First-principles data

YCoGa5 in P4/mmm, tetragonal, (001)-plane biaxial strain: +4.5% / DFT-PBE / mean density of states in a window of roughly ±0.2 eV centred on E_F 0.356 states/eV per atom / E_strained − E_unstrained 32.72 meV/atom / half-trace of the in-plane stress tensor (compression negative) 6.272 GPa
SrMgCuSb2 in P3m1, trigonal / DFT (LDA) / mean density of states in a window of roughly ±0.2 eV centred on E_F 0.446 states/eV per atom
Cu in Fm-3m / TPSS / elastic stiffness coefficient c44 96.87 GPa; vs measured: C44 75 GPa (cubic, single crystal, 298 K)
NbCoTe2, sheet, strained -2% along both in-plane axes / DFT-PBEsol / E_strained − E_unstrained 8.884 meV/atom / average in-plane stress (tensile positive) -2.523 N/m
In2SeS in R3m, rhombohedral, (0001)-plane biaxial strain: +0.75% / PBE+D3 / calculated minimum vertical band gap 0.329 eV
HfZr3O8 in Cm / DFT-PBEsol / atomic volume 14.6 A^3/atom
Si2CGe in Pm, monoclinic, (001)-plane biaxial strain: -2.25% / DFT-PBE / atomic volume 14.7 A^3/atom
beta-LiPb in Pm-3m / DFT-PBE / ρ 7.852 g/cm^3 / mean nearest-neighbour (NN) spacing 3.087 Å / lattice parameter a 3.564 Å / average of the 8 shortest interatomic distances from the Pb site 3.087 Å; vs measured: a = 3.529 Å (β, CsCl type, high-temperature phase)
CrI3 in R-3, rhombohedral / rVV10 / atomic volume 34.2 A^3/atom
AsSbS3, sheet / DFT-PBEsol (remark: doubtful) / ionization potential (IP) 5.67 eV
NaInBr4 in P3m1, trigonal, uniaxial [11-20] strain of -0.5% / rev-vdW-DF2 (remark: doubtful: the gap is so narrow that the bands may be crossed or inverted) / calculated energy gap 0.07 eV
Sc4Al3N7 in R3m, rhombohedral / SCAN / m_h* (harmonic average over directions) 0.455 m₀